First-principles data

Crystal	Space group	Case	Theory	Remark	Result	measured
CoIrSi4	R-3m	Ir-site Au (AuIr), substitution level 1/4	DFT (PBEsol)	-	lattice parameter a 3.870 Å; cell length c 19.51 Å; avg. dopant–NN distance (8 neighbors) 2.533 Å; volume change per atom 1.523 %	-
half-Heusler SnPtTi	F-43m	-	DFT (PBEsol)	-	calculated largest eigenvalue gap in the neighborhood of the Fermi level 0.793 eV; calculated energy gap between occupied and unoccupied states 0.793 eV	-
CuCo2	P-3m1	-	DFT (PBEsol)	-	magnetic moment per atom 1.1 μ_B/atom	-
PtSn2S4Se2	P3m1	Se-site Bi (BiSe) (next to 3 Pt), substitution level 1/8	HSE03	doubtful	total magnetization of the cell 0.998 Bohr magnetons; maximum local spin moment 0.224 Bohr magnetons	-
CoNiCu	I4mm	(100) surface, 4.9 Å film	DFT (PBE)	-	electron work function 4.1 eV	-
zinc-blende BeSe	F-43m	-	PET-OMat-S (machine-learned potential)	-	volume 17 Å^3/atom	-
CdCl2-type cobalt chloride	R-3m	2D sheet, 2-layer	PBEsol0	-	magnetic moment per atom 1.0 μ_B/atom	-
NbZrHfN3 (11-20) surface	P3m1	6.3 Å thick film	SevenNet-0 (machine-learned potential)	-	surface energy γ 1.9 J m-2	-
Bi2AlGa	P1	Bi-site P (PBi) (site 6 of 6), substitution level 1/12	r2SCAN meta-GGA	-	substitution energy -0.8 eV	-
AlGaAs2	Pmn21	Ga-site Sn (SnGa), substitution level 1/8	DFT (PBEsol)	-	calculated largest eigenvalue gap in the neighborhood of the Fermi level 0.631 eV; calculated energy gap between occupied and unoccupied states 0.000 eV	-
hcp copper (0001) surface	-	12.6 Å thick film	vdW-DF-cx	-	electronic DOS in a window of about ±0.2 eV centered on the Fermi energy 0.348 states/eV per atom	-
ZrHf3S8	P2/m	2D sheet, 2-layer	HSE06@PBE	-	calculated bandgap energy 2.0 eV	-
hexagonal cadmium selenide (10-10) surface	-	18.6 Å thick film	HSE06@PBE	-	calculated bandgap energy 1.7 eV	bulk CdSe (hexagonal, P63mc): band gap = 1.7 eV
SrCu2O2	I41/amd	N substituting for O, 12.5% N	DFT (PBE)	-	total magnetization of the cell 1 Bohr magnetons; maximum local spin moment 0.255 Bohr magnetons	-
AlIn2P3	P3m1	neutral P monovacancy (VP) (next to 4 In), 24-atom supercell	DFT (PBEsol)	doubtful: the moment doesn't fit the electron count, so bands are partly filled on this k-mesh	total magnetization of the cell 0.721 Bohr magnetons; maximum local spin moment 0.109 Bohr magnetons	-
Ga3PAs2 (100) surface	Imm2	7.9 Å thick film	HSE06@PBE	-	calculated bandgap energy 1.7 eV	-